Computed values

HfSnO4 (space group I41/amd, No. 141) by PET-OMat-S (machine-learned potential) => volume 13.2 Å³ per atom
RuCo2Si6 (space group P-3m1, No. 164) by GGA-PBE => volume 13.6 Å³ per atom